First-principles data

1. InAlSb2 (space group R3m), -1.5% biaxial strain in the (0001) plane: DFT-PBEsol strain energy per atom 5.012 meV per atom, direction-averaged in-plane stress σ_ip (positive for tension) -1.591 GPa
2. tetragonal Ti2AgAl8 (space group P4/mmm, no. 123): DFT-PBEsol resistivity ρ at 300 K 30.6 uOhm cm
3. trigonal Pd2In3 (space group P-3m1, no. 164), [11-20] axis strained uniaxially by -2%: DFT-r2SCAN (remark: doubtful) strain energy per atom 2.372 meV per atom
4. monoclinic VPtGe (space group P2_1/m, no. 11), under biaxial strain of +4.5% in the (100) plane, other dimensions fixed: DFT-r2SCAN density of states within about 0.2 eV of the Fermi energy 0.599 states/eV per atom, direction-averaged in-plane stress σ_ip (positive for tension) 15.30 GPa
5. rhombohedral Zr3Mo2 (space group R-3m, no. 166): SevenNet-0 (machine-learned potential) second-order elastic constant C11 132.0 GPa, second-order elastic constant C12 131.8 GPa, second-order elastic constant C13 129.8 GPa, second-order elastic constant C33 158.8 GPa, second-order elastic constant C44 13.03 GPa
6. Zr3Se2 (space group I4/mmm): r2SCAN+rVV10 E_form -1.24 eV per atom
7. monoclinic ordered Sn0.5Ge0.5Se0.5Te0.5 (space group P2_1/m, no. 11): DD-PBE0 (remark: doubtful: the step to a band edge, which was taken from another method's bands, may not hold here) theoretical minimum vertical band gap 0.678 eV
8. monoclinic ordered Ag2Si0.5Ge0.5S3 (space group Cm, no. 8): DFT-PBEsol lowest zone-center optical phonon frequency (negative if imaginary) 21.84 cm⁻¹
9. rhombohedral ordered Mg0.5Cd0.5S (space group R3m, no. 160), at 6 gigapascals: DFT-r2SCAN cell parameter a 3.968 Å, unit-cell edge length c 19.42 Å, crystal density 3.778 g/cm^3, avg. NN distance r_NN 2.403 Å, minimum first-shell distance around S 2.373 Å, longest S–neighbour distance in the first coordination sphere 2.479 Å
10. monoclinic Hf2PtSe3STe2 (space group Cm, no. 8), (001) in-plane biaxial strain of +1%: r2SCAN+D3(BJ) volume 25.6 Å3/atom
11. orthorhombic Ru2CuAl3 (space group Cmmm, no. 65), at 2.5 gigapascals: DFT-r2SCAN longest Al–neighbour distance in the first coordination sphere 3.039 Å, dilatation ΔV/V -1.270 %
12. monoclinic SbAs3S2Se4 (space group Cm, no. 8): rVV10 theoretical bandgap 0.30 eV
13. rhombohedral VGaO2 (space group R-3m, no. 166): DFT-r2SCAN (remark: doubtful: the cells may be in different spin or electronic states, so their differences needn't come from the stated change; without LO-TO splitting) highest-frequency Γ mode without LO–TO splitting 602 cm⁻¹
14. orthorhombic RuAu3 (space group Cmmm, no. 65), at the lattice parameters of RuRh3: DFT-r2SCAN resistivity ρ at 300 K 9.7 uOhm cm
15. PNO (space group I212121), -2% biaxial strain in the (010) plane: PBEsol on HSE06 bands + SOC one-third of the trace of the electron mobility tensor at 300 K 112.9 cm²/Vs, directionally averaged electron mobility in the plane of the applied strain at T = 300 K 102.8 cm²/Vs, electron drift mobility at 300 K, perpendicular to the strain plane 133.1 cm²/Vs
16. Si3Ge5 (space group Amm2): GFN1-xTB (tight binding) lowest zone-center optical phonon frequency (negative if imaginary) 56.93 cm⁻¹